DFT results

* MgZn3Ge4O12 in C2: rigid-ion Morse (force field) transverse speed of sound in a polycrystal 2.478 km/s, elastic Debye temperature 348.4 K
* CdCuAl4O8 in F-43m, cubic: MACE-MPA-0 (machine-learned potential) transverse speed of sound in a polycrystal 3.781 km/s, elastic Debye temperature 579.0 K
* ordered Zr0.75Ti0.25PdSn in P-43m, cubic: MACE-MPA-0 (machine-learned potential) transverse speed of sound in a polycrystal 2.369 km/s, elastic Debye temperature 285.1 K
* La8O4SeS7 in Pm, monoclinic: SevenNet-l3i5 (machine-learned potential) transverse speed of sound in a polycrystal 2.187 km/s, elastic Debye temperature 254.5 K